DFT results

formula & space group & method & remark & result \\
\hline
InAu6Ba2Si & R-3m, no. 166 & r2SCAN & - & dNN(Au–Si) 2.43 Å; dNN(Au–In) 2.73 Å; dNN(Ba–Au) 3.61 Å \\
CeLuCu2O2Te2 & P4mm & r2SCAN & - & dNN(Lu–O) 2.24 Å; dNN(Ce–O) 2.36 Å; dNN(Cu–Te) 2.64 Å \\
InAg2Ca & Fm-3m, no. 225 & r2SCAN & metallic, and in good metals electrons carry most of the heat & B/G 3.17; compressional wave velocity 3.50 km s⁻¹; transverse sound velocity 1.65 km s⁻¹; vm 1.85 km s⁻¹; Debye characteristic temperature 199 K; minimum lattice thermal conductivity 0.49 W/(m K) \\
ZnMnRbH6 & P-6m2, no. 187 & r2SCAN & - & electron band mass 2.00 m_e \\
BaSiP2O8 & R-3m, no. 166 & r2SCAN & - & electron band mass 0.70 m_e \\
PtLi2K3F9 & P-3m1, no. 164 & r2SCAN & - & mean net atomic charge of K from Bader analysis 0.90 e; mean net atomic charge of Li from Bader analysis 0.91 e; mean net atomic charge of Pt from Bader analysis 1.99 e; mean net atomic charge of F from Bader analysis -0.72 e \\
Ga3PdLa6 & Pnnm, no. 58 & r2SCAN & - & zz component of the Pd electric-field-gradient tensor in its principal axis system 15.4 ×10²¹ V/m²; quadrupole asymmetry parameter for palladium 0.14; magnitude of the Pd quadrupole coupling constant 245 MHz; highest nuclear quadrupole resonance frequency of palladium 73.3 MHz \\
Bi2GaIn4 & Cmmm, no. 65 & r²SCAN+rVV10 & - & plasma energy 7.05 eV; root-mean-square Fermi velocity 10.9 ×10⁵ m/s; bulk resistivity × electron mean free path 11.5 ×10⁻¹⁶ Ω m²; ωp,min 6.40 eV; maximum plasma frequency 7.51 eV; resistivity–mean free path product along the best axis 10.2 ×10⁻¹⁶ Ω m² \\